Computed values

Rb₄HCl₂Br (P2/m, no. 10), uniaxial [100] strain of +0.5% / PBEsol (remark: without LO-TO splitting) / highest-frequency Γ mode without LO–TO splitting 435 cm⁻¹
WCo₂ (Fd3̄m, no. 227) / HSE06 (remark: without LO-TO splitting) / highest-frequency Γ mode without LO–TO splitting 429 cm⁻¹